First-principles data

At the r²SCAN level, H_i near the SiO2/4H-SiC interface on the polar c-plane faces (1.6 Å into the amorphous SiO2 from interface 1, the Si face, (0001), of 4H-SiC against SiO2, bonded to 1 O at charge +1, bonded to 1 Si at charge -1) (remark: one site in one model; one charge is only metastable; the H stays a proton, with its electrons on the stack's own atoms; the same calculation in HSE06 missed its lab check) shows an E(+1/0) − E_V in terms of the 4H-SiC valence band edge of 2.81 eV.